Computed values

Ga2AlP3 (P3m1), (11-20) surface, 7.8 Å film; PBE; mean distance to the nearest neighbour 2.354 Å; distance between the film's outermost nuclei 6.272 Å; shortest distance between two atoms 2.340 Å
ordered PtS$_{0.5}$SeTe$_{0.5}$ (No. 8), (010) slab, 7.6 Å thick layer; PBE; mean distance to the nearest neighbour 2.453 Å; distance between the film's outermost nuclei 6.182 Å; shortest distance between two atoms 2.350 Å